Simulation summary

formula	case	method	remark	result
a free-standing (010) film of 4 cation layers cut from polar orthorhombic (Pca21) ZrO2	polar axis c, with 2 × (O replaced by 2 F) on each face per 27 Å² cell	r2SCAN+rVV10	not checked against measurements; it may have no barrier to the lower form; only metastable	average bond length d_avg of F coordinated to 2 metal atoms at the surface with lower E_vac 2.14 Å; average Bader charge of 2-fold cation-coordinated fluorine at the lower-vacuum-level surface -0.75 e; average bond length d_avg of O coordinated to 4 metal atoms at the surface with lower E_vac 2.21 Å; average Bader charge of 4-fold cation-coordinated oxygen at the lower-vacuum-level surface -1.33 e
unsupported (001) nanosheet comprising 6 cationic layers of orthorhombic Pca21-HfO2	polar axis along c, 2 × (O → 2 F) per face per 26 Å² cell, face polarity as cut	r2SCAN+rVV10	not checked against measurements; the film left that phase as it relaxed, and what it became depends on the search	average bond length of 2-fold coordinated F at the negative polar surface 2.10 Å; mean atoms-in-molecules (AIM) charge per F atom bonded to 2 cations at the negative (P−) polar face -0.74 e; average bond length of 3-fold coordinated O at the negative polar surface 2.06 Å; mean atoms-in-molecules (AIM) charge per O atom bonded to 3 cations at the negative (P−) polar face -1.28 e
unsupported (111) nanosheet comprising 5 cationic layers of orthorhombic Pca21-Hf0.5Zr0.5O2	polar axis along [001], Hf and Zr ordered in alternate layers, 1×2 supercell, F⁻ adsorbates (positive face) paired with substitutional F_O (negative face), 3 of each per 91 Å²	r2SCAN+rVV10	not checked against measurements	mean d(M–F_2c) at the P⁺ surface 2.16 Å; mean Bader charge of 2-coordinate fluorine at the positively polarised face -0.78 e; mean d(M–O_2c) at the P⁺ surface 2.01 Å; mean Bader charge of 2-coordinate oxygen at the positively polarised face -1.26 e; mean d(M–O_3c) at the P⁺ surface 2.18 Å; mean Bader charge of 3-coordinate oxygen at the positively polarised face -1.33 e